Simulation summary

Crystal  Space group  Case  Theory  Remark  Surface energy per unit area [J/m²]
ZrNiGe  P63mc  (10-10) surface, 3.5 Å film  PET-OMat-S (machine-learned potential)  -  1.9
intermetallic CaRhZn(010)  Pnma  4.4 Å slab  hybrid DFT (HSE06)  doubtful: it includes the strain energy of another functional's geometry  0.8